Calculated properties

| Compound | Symmetry | System | Method | Remark | Result |
|---|---|---|---|---|---|
| TaNbW2O8 | Pm, monoclinic | +3% [001] uniaxial strain | r2SCAN | - | electronic density of states near the Fermi level (within about 0.4 eV) 0.356 states/eV per atom; ΔE vs. the undeformed cell 6.214 meV/atom; applied uniaxial stress (σ > 0 for tension) 6.193 GPa |
| ZrTa2C3 | P21/m, monoclinic | -1% [001] uniaxial strain | PBEsol | - | electronic density of states near the Fermi level (within about 0.4 eV) 0.283 states/eV per atom; ΔE vs. the undeformed cell 1.611 meV/atom; applied uniaxial stress (σ > 0 for tension) -4.514 GPa |
| IrIn6Si2O8 | Fm-3m | - | PBEsol | doubtful | electronic density of states near the Fermi level (within about 0.4 eV) 0.141 states/eV per atom |
| PbTiCSn | P3m1, trigonal | - | vdW-DF-cx | - | electronic density of states near the Fermi level (within about 0.4 eV) 0.598 states/eV per atom |